FeIr5 (C2/m) by r²SCAN => largest atomic moment 3.17 μB, magnetisation 0.00 T, size of the spin polarisation at Fermi level 0.00 %, lead of parallel spins over the best other order -61 meV per magnetic atom
gadolinium manganese boride GdMnB4 (Pbam, no. 55) by r²SCAN (remark: the magnetic order is undecided) => largest atomic moment 6.99 μB, magnetisation 1.00 T, size of the spin polarisation at Fermi level 26 %, lead of parallel spins over the best other order -56 meV per magnetic atom
CaPd3P16F48 (R3m) by r2SCAN+rVV10 (remark: the magnetic order is undecided) => largest atomic moment 0.22 μB, magnetisation 0.02 T
gadolinium silver bromide GdAg3Br6 (C2, no. 5) by r2SCAN+rVV10 (remark: the magnetic order is undecided) => largest atomic moment 6.96 μB, magnetisation 0.29 T, lead of parallel spins over the best other order 0.0 meV per magnetic atom